GGA-PBEsol run on Mg6HgSn (No. 123) finished: average DOS within approximately ±0.2 eV of the Fermi level = 0.420 states/eV per atom
r²SCAN run on In (No. 191) finished: average DOS within approximately ±0.2 eV of the Fermi level = 0.548 states/eV per atom, ⟨vF⟩ = 13.28 10⁵ m/s, elastic tensor component C11 = 62.85 GPa, elastic tensor component C12 = 48.23 GPa, elastic tensor component C13 = 13.71 GPa, elastic tensor component C33 = 90.15 GPa
PW91 run on V2Ir3Cu3 (No. 115) finished: average DOS within approximately ±0.2 eV of the Fermi level = 0.952 states/eV per atom
GGA-PBEsol run on GaSnO2 (No. 166), external pressure of 7.5 GPa finished: average DOS within approximately ±0.2 eV of the Fermi level = 0.100 states/eV per atom
PBE+D3(BJ) run on IrS2 (No. 164) finished: average DOS within approximately ±0.2 eV of the Fermi level = 0.524 states/eV per atom, ⟨vF⟩ = 4.279 10⁵ m/s, Voigt–Reuss–Hill shear modulus = 40.47 GPa, Young's modulus E in the Hill approximation = 103.8 GPa, energy relative to the Pnma phase = 140.8 meV/atom
rVV10 run on hcp Sc, +0.75% isotropic strain within the (10-10) plane finished: average DOS within approximately ±0.2 eV of the Fermi level = 2.077 states/eV per atom, ⟨vF⟩ = 2.244 10⁵ m/s
rev-vdW-DF2 run on MoReSe4 (No. 8), under uniaxial strain of -3.6% in the [100] direction, other dimensions fixed finished: average DOS within approximately ±0.2 eV of the Fermi level = 0.432 states/eV per atom, elastic strain energy = 5.043 meV/atom, applied uniaxial stress (σ > 0 for tension) = -2.257 GPa
GGA-PBEsol run on Nb3ZrN4 (C2/m), on the lattice of Hf3ZrN4 finished: average DOS within approximately ±0.2 eV of the Fermi level = 0.346 states/eV per atom
GGA-PBEsol run on ZrSnSe4, sheet, uniaxial strain εyy = +2.4%, y in-plane and ⊥ shortest lattice vector finished: average DOS within approximately ±0.2 eV of the Fermi level = 0.204 states/eV per atom
GGA-PBE run on NiCd3 (No. 221), using the PdCd3 cell parameters finished: average DOS within approximately ±0.2 eV of the Fermi level = 0.426 states/eV per atom, ⟨vF⟩ = 8.803 10⁵ m/s, largest local spin magnetic moment μ_spin = 0.000 μ_B
r2SCAN+rVV10 run on TaWSSe3 (P3m1), -2.4% biaxial strain in the (11-20) plane finished: average DOS within approximately ±0.2 eV of the Fermi level = 0.400 states/eV per atom
r2SCAN+rVV10 run on AuAgSn3 (C2), +1.2% shear strain between [001] and [010] finished: average DOS within approximately ±0.2 eV of the Fermi level = 0.351 states/eV per atom
GGA-PBE run on hexagonal NbB2, +0.5% strain applied along the [1-100] axis finished: average DOS within approximately ±0.2 eV of the Fermi level = 0.340 states/eV per atom, ⟨vF⟩ = 8.142 10⁵ m/s, elastic strain energy = 0.382 meV/atom, applied uniaxial stress (σ > 0 for tension) = 2.551 GPa
AM05 run on Ti3V2N5 (No. 166), external pressure of 20 GPa (remark: doubtful) finished: average DOS within approximately ±0.2 eV of the Fermi level = 0.469 states/eV per atom
r²SCAN run on MgSn3O4 (No. 8), using the MgZn3O4 cell parameters finished: average DOS within approximately ±0.2 eV of the Fermi level = 0.077 states/eV per atom
GGA-PBEsol run on VN (P63/mmc) finished: average DOS within approximately ±0.2 eV of the Fermi level = 0.356 states/eV per atom
GGA-PBEsol run on VTa (No. 65) finished: average DOS within approximately ±0.2 eV of the Fermi level = 1.656 states/eV per atom, ⟨vF⟩ = 3.985 10⁵ m/s
GGA-PBEsol run on Ti6GaAs (P-6m2), +2% biaxial strain in the (0001) plane, other dimensions held finished: average DOS within approximately ±0.2 eV of the Fermi level = 0.925 states/eV per atom, mean in-plane stress (negative in compression) = 5.767 GPa
GGA-PBEsol run on Cu (Fm-3m), -1.5% biaxial strain in the (110) plane finished: average DOS within approximately ±0.2 eV of the Fermi level = 0.306 states/eV per atom, ⟨vF⟩ = 10.74 10⁵ m/s
SCAN run on ScRh3B (Pm-3m) (remark: doubtful: the average over energy may be far from the value at the Fermi level itself, and can even change the other way) finished: average DOS within approximately ±0.2 eV of the Fermi level = 0.589 states/eV per atom
GGA-PBE run on Cu3Ni2 (P4/mmm) (remark: doubtful) finished: average DOS within approximately ±0.2 eV of the Fermi level = 0.925 states/eV per atom
vdW-DF run on CrPd3 (No. 166), using the CrNi3 cell parameters finished: average DOS within approximately ±0.2 eV of the Fermi level = 0.884 states/eV per atom, ⟨vF⟩ = 4.363 10⁵ m/s
GGA-PBEsol run on HfSnNO (No. 160) finished: average DOS within approximately ±0.2 eV of the Fermi level = 0.123 states/eV per atom
PW91 run on TiVO4 (No. 119) finished: average DOS within approximately ±0.2 eV of the Fermi level = 0.527 states/eV per atom, spin polarization P close to the Fermi level = 97.81 %, largest local spin magnetic moment μ_spin = 0.967 μ_B